Task: estimate the r2SCAN+SOC result for CePt4In (F-43m, cubic) (-1% biaxial strain in the (001) plane).
Answer: calculated VBM–CBM gap 0.00 eV
Experiment gives unstrained CePt4In (cubic, F-43m) a band gap of 0 eV (a metal, no gap).